Calculations on NaH [P63/mmc] with DFT (r2SCAN) yield a cohesive energy E$_{c}$ of 1.94 eV/atom. In the lab, NaH (Fm-3m) shows a cohesive energy of 91.8 kcal/mol (298 K).